First-principles data

amorphous InGaZnO4, H atom (of a hydroxyl; nearest O at 0.983 and 1.71 Å; its O has Zn at 1.97 Å (which has 4 O), Zn at 2.15 Å (5 O), Ga at 2.18 Å (6 O)) at interstitial H (charge -1; as a hydroxyl; nearest metals Zn at 2.5 Å, Ga at 2.6 Å, Ga at 2.6 Å, Zn at 2.7 Å and In at 3.0 Å) by HSE06 on r2SCAN geometries (remark: such values missed their lab check, which had only other elements; a learned potential made the glass; it may ionize in a larger cell; metals trap two of the electrons, and in HSE06 such forms are almost never as stable as charge +1; includes a lasting rearrangement of the glass) → ²H quadrupolar coupling constant (C_Q) 0.231 MHz, quadrupolar asymmetry 0.02
(3-aminopropyl)triethoxysilane adsorbed on Si(100)-(2×1), with one Cl on each dimer atom, not dissociated, surface concentration 0.42E14 cm-2 by r2SCAN+rVV10 → E_def(surface) 1.63 eV, adsorbate distortion energy 0.17 eV, interaction term of the adsorption energy, with adsorbate and surface in their deformed geometries -2.73 eV, dispersion component of the adsorption energy from the nonlocal correlation functional -0.68 eV